Q: What does r²SCAN+rVV10 give for tetragonal BiGe5Te4 in I4/mmm, tetragonal?
A: The reflectance (λ = 450 nm) is 84 %, the reflectance (λ = 550 nm) is 82 %, the reflectance (λ = 633 nm) is 83 % and the reflectance (λ = 650 nm) is 83 %.

Task: estimate the r²SCAN+U result for MgNi4O8 in R-3m.
Answer: pressure derivative of the band gap -28.5 meV/GPa, calculated dE_g/d ln V 3.42 eV, calculated rate of change of the minimum vertical gap with the natural logarithm of volume 3.59 eV, logarithmic derivative of the magnetic moment with respect to volume -0.19 and incompressibility K 120 GPa

Task: estimate the r²SCAN result for monoclinic Sc2Pd3Ge2 in C2/m, monoclinic.
Answer: ⟨q_Bader⟩(Sc) 1.63 e, ⟨q_Bader⟩(Pd) -0.67 e and ⟨q_Bader⟩(Ge) -0.63 e

Q: What does r²SCAN give for tetragonal VCrPt6 in P4/mmm, tetragonal?
A: The magnetization M is 0.5 μB/atom.

Q: What does r²SCAN give for alpha-PdSn2?
A: The bare conduction-electron plasma energy Ep is 4.98 eV, the minimum unscreened plasma energy over polarizations is 3.72 eV, the lowest plasmon energy ħω_pl is 13.82 eV, the plasmonic quality factor −ε1/ε2 at 633 nm is 0.09, the opaque-surface solar absorptance α_sol is 34 % and the visible transmittance T_vis at a film thickness of 10 nm is 13 %.

Task: estimate the r²SCAN+rVV10 result for tetragonal Cs2SbI5 in I4mm, tetragonal.
Answer: occupied I 5p band center relative to the valence band maximum -1.39 eV

Q: What does r²SCAN+rVV10 give for monoclinic Cr3MoSe8 in Pm, monoclinic (remark: metallic, and in good metals electrons carry most of the heat)?
A: The B/G is 1.62, the longitudinal wave velocity is 3.50 km s⁻¹, the shear-wave speed cs is 2.04 km s⁻¹, the Debye-averaged speed of sound is 2.26 km s⁻¹, the T_Debye is 247 K and the minimum lattice thermal conductivity is 0.57 W m-1 K-1.

Task: estimate the r²SCAN+rVV10 result for Te3Se in Im-3m.
Answer: electronic DOS at the Fermi energy 0.53 per eV per atom

Task: estimate the r²SCAN result for V2MnCo3Ga2 in Pn-3m.
Answer: elastic tensor component C11 265 GPa, elastic tensor component C12 133 GPa and elastic tensor component C44 148 GPa

Q: What does r²SCAN+U give for Bi2NiRhO6 in P21/c?
A: The Ni-projected spin moment magnitude from a calculation with spin-orbit coupling is 1.65 μ_B, the Rh-projected spin moment magnitude from a calculation with spin-orbit coupling is 0.27 μ_B and the total spin magnetic moment with spin-orbit coupling is 1.04 μB per formula unit.

Q: What does r²SCAN give for rhombohedral Hf2ZrMn9 in R-3m, rhombohedral?
A: The DOS(EF) (with SOC) is 0.64 per eV per atom and the atomisation energy per atom including spin-orbit effects is 3.98 eV atom⁻¹.

Q: What does r²SCAN give for rhombohedral Ba2Pt3RhO12 in R-3m, rhombohedral?
A: The Vzz at the Ba nucleus is -0.25 ×10²¹ V/m², the electric field gradient asymmetry η at the barium nucleus is 0.00, the abs(CQ) for Ba is 1.40 MHz, the maximum barium nuclear quadrupole resonance (NQR) frequency is 0.701 MHz, the Vzz at the Rh nucleus is -11.3 ×10²¹ V/m² and the electric field gradient asymmetry η at the rhodium nucleus is 0.00.

Task: estimate the HSE result for monoclinic Cs2KSb2 in C2/c, monoclinic.
Answer: calculated band gap 0.3 eV

Task: estimate the r²SCAN shifted to the HSE06 gap result for monoclinic SrMgAmRuO6 in Pc, monoclinic.
Answer: calculated energy difference ΔE (absorption onset minus band gap) 0.01 eV, threshold energy for direct absorption of 10 per micrometer 1.87 eV, coefficient of direct absorption for 589 nm light 26 per μm and maximum theoretical PV efficiency for a 0.5-micrometer-thick absorber (direct absorption only) 30.3 %

Q: What does r²SCAN+U give for pyrochlore Dy2V2O7?
A: The electron density-of-states effective mass is 0.57 m_e, the conduction band effective density of states Nc at 300 K is 1.1e+19 cm⁻³, the gap to the next-higher conduction band in the same spin channel is 0.00 eV, the absolute energy difference between the majority- and minority-spin conduction band edges is 1.01 eV, the hole mass is 8.3 m_e and the effective hole mass for density of states calculations is 15 m_e.

Task: estimate the r²SCAN result for CaIrGe in P4/nmm.
Answer: small-sphere absorption in water over the 400–700 nm range 19 μm²/μm³ and small-sphere absorption in water over the 700–1350 nm range 4.7 μm²/μm³